Computed values

Q: What does derived from HSE06, and from a hydrogen-like model (on r2SCAN's band mass), and from the study of a defect (r2SCAN, against HSE06's band edges) give for a substitutional Ga impurity at the Si site in BeSiSb2 in I-42d?
A: The defect formation energy of ionised gallium at the valence band edge is 0.40 eV.

Q: What does derived from HSE06, and from a hydrogen-like model (on r2SCAN's band mass), and from the study of a defect (r2SCAN, against HSE06's band edges) give for a substitutional Ga impurity at the Si site in Be9Al22Si9As40 in P2?
A: The defect formation energy of ionised gallium at the valence band edge is -0.73 eV.